Computed values

Cd3ZnSTe3 (R3m)
functional: HSE06 hybrid DFT
calculated smallest valence-to-conduction band gap at the same k-point: 1.137 eV